First-principles data

compound  space group  functional  magnetic moment per atom [μB per atom]
Co4 Rh1 Ta1  F-43m, No. 216  r2SCAN+rVV10  1.19